Simulation summary

GaAgKCsF6 (space group No. 216), Rb substituting for Cs (Rb_Cs), site fraction 1/4
functional: PET-OMat-S+D3(BJ) (machine-learned potential)
ΔE_sub: -0.03 eV

InZnScO4 (space group No. 160)
functional: MACE-MPA-0 (machine-learned potential)
formation energy from the elements: -2.33 eV per atom

CrTa3Te4Se4, two-dimensional (2D) nanosheet
functional: DFT-PBE
remark: not the ground state
calculated VBM–CBM gap: 0.00 eV

Pt2Si3 (space group P63/mmc)
functional: DFT-r2SCAN
near-Fermi-level density of states (DOS, window half-width ≈ 0.2 eV): 0.265 states/eV per atom

ordered SnSe1.25S0.75 (space group No. 8), two-dimensional (2D) nanosheet, 2L
functional: PBE+D3(BJ)
mean NN distance: 2.648 Å
thickness excluding van der Waals radii: 9.204 Å
average spacing between adjacent layers: 5.967 Å

B1 InN(001), thickness t = 4.7 Å
functional: optB88-vdW
near-Fermi-level density of states (DOS, window half-width ≈ 0.2 eV): 0.264 states/eV per atom

Cd2NF (space group R-3m), (11-20) surface, 6.9 Å film
functional: DFT-PBEsol
remark: doubtful
near-Fermi-level density of states (DOS, window half-width ≈ 0.2 eV): 0.192 states/eV per atom

ordered Sn0.125Ge0.25Si0.625 (space group No. 8)
functional: DFT-r2SCAN
cell length a: 13.21 Å
b: 3.980 Å
c-axis length: 6.912 Å
density ρ: 3.751 g cm⁻³
mean NN distance: 2.399 Å
β (conventional cell): 99.91 °

3C-SiC(110), H-passivated thin film, t = 7.7 Å
functional: PET-MAD-S 1.6+D3(BJ) (machine-learned potential)
surface energy referenced to the bulk and molecular H2: 0.269 J m-2

MnNi2Si (space group No. 225), neutral Ni vacancy (V_Ni), pure-element reservoirs, 32-atom supercell
functional: SCAN
remark: doubtful: it includes the strain energy of another functional's geometry
defect formation enthalpy ΔH_f: 0.52 eV

MgTiO3 (space group C2/m), (001) surface, 19.1 Å film
functional: DFT-PBEsol
E_surf: 0.63 J m-2

PtSnSe4 (space group No. 10), two-dimensional (2D) nanosheet, 4L
functional: optB88-vdW
conduction band minimum below the vacuum level: 5.20 eV

NiCoRu2(110) (space group No. 47), thickness t = 8.4 Å
functional: DFT-PBE
remark: doubtful
total magnetic moment per atom: 0.35 Bohr magnetons per atom

chalcopyrite ZnSnP2 (space group I-42d), (110) surface, 7.9 Å film
functional: PBEsol+D3
conduction band minimum below the vacuum level: 4.55 eV
experiment: ZnSnP2 (chalcopyrite, I-42d): electron affinity 4.25 eV

YTaO4 (space group I-4m2), (100) surface, 8.0 Å film
functional: DFT-PBE
E_surf: 0.59 J m-2

NbTaCN (space group No. 160), B substituting for C (B_C), site fraction 1/7
functional: PET-MAD-S 1.6 (machine-learned potential)
ΔE_sub: 0.00 eV

ZnMg2CdO4 (space group No. 38)
functional: MACE-MPA-0+D3(BJ) (machine-learned potential)
atomic volume: 13.6 Å³/atom

Al4GeO8(001) (space group No. 12), thickness t = 15.2 Å
functional: DFT-r2SCAN
calculated VBM–CBM gap: 2.47 eV

phenacite-type Ge3N4(0001), thickness t = 4.6 Å
functional: HSE06@PBE
calculated lowest direct bandgap: 1.608 eV

ordered ZnS0.5Se0.5(10-10) (space group No. 186), thickness t = 13.4 Å
functional: DFT-PBEsol
ionization energy: 5.52 eV

Ti8CN3 (space group Cmmm), (100) surface, 3.5 Å film
functional: DFT-PBEsol
workfunction: 3.67 eV

ordered SnS1.25Se0.75 (space group No. 160), Ga substituting for Sn (Ga_Sn) (next to 4 S and 2 Se), with 12.5% gallium
functional: WC
remark: doubtful: the moment doesn't fit the electron count, so bands are partly filled on this k-mesh
cell spin magnetic moment: 0.760 Bohr magnetons
maximum atom-resolved spin moment: 0.207 Bohr magnetons

Sr2ZnN2 (space group I4/mmm), Bi substituting for Sr, 1 in 10
functional: DFT-PBE
remark: doubtful: it includes the strain energy of another functional's geometry
ΔE_sub: 2.96 eV

In3AlAs3Bi (space group No. 38), Se substituting for Bi (Se_Bi), site fraction 1/4
functional: PET-OMat-S (machine-learned potential)
ΔE_sub: -1.67 eV